| Compound | Symmetry | Functional | Remark | KHF2–CsHF2 mixing energy (I4/mcm endmembers as reference) [meV/atom] |
|---|---|---|---|---|
| KCsH2F4 | I422 | DFT (PBEsol) | doubtful: the cell and its end members may not have kept one structure | 23.07 |